DFT results

hetaerolite (ZnMn2O4), neutral missing Zn atom (VZn), Zn-rich by r2SCAN+U → defect formation energy 3.84 eV